Calculated properties

1. ferroelectric orthorhombic HfO2, (100) surface, 5.2 Å thin film: HSE06@PBE IP 8.6 eV
2. hexagonal Na3Sb (P63/mmc), (0001) surface, 9.5 Å film: PBE IP 2.9 eV; vs experiment: Na3Sb (P63/mmc): ionisation energy 3.1 eV (film, effective photoemission threshold of photocathode)